Computed values

At the N12 level, neutral zinc on the cadmium site (Zn_Cd) (next to 3 S and 1 Te) in Cd2Zn2S3Te in Pm (32-atom cell, from the pure elements) (remark: doubtful: it includes the strain energy of another functional's geometry) shows a formation energy of -0.27 eV.
According to GGA-PBEsol, a neutral cesium vacancy (V_Cs) in CsRbK2Cl4 in P2/m (32-atom cell, from the pure elements) has a formation energy of 5.20 eV.